{"formula": "low-density amorphous structure of InGaZnO4 at 5.53 grams per cubic centimetre", "case": "In atom (neighbours O at 2.07, 2.07, 2.15, 2.16 and 2.29 Å; nearest metal Ga at 2.91 Å; 2.43 Å from the defect) at an O vacancy (charge +1; the missing O was bonded to 3 In; nearest metals In at 2.1 Å, In at 2.3 Å, In at 2.4 Å, Ga at 3.6 Å and Zn at 3.7 Å)", "xc": "r²SCAN", "remark": "not checked against measurements; a learned potential made the glass; this method's Ga and In couplings were 30 to 70% too small in two measured radicals; the isotropic part lacks core polarization; this form is never the stable one in HSE06", "isotropic ¹¹⁵In hyperfine coupling [MHz]": 131, "principal ¹¹⁵In hyperfine value (smallest in size) [MHz]": 126, "principal ¹¹⁵In hyperfine value (middle in size) [MHz]": 128, "principal ¹¹⁵In hyperfine value (largest in size) [MHz]": 139}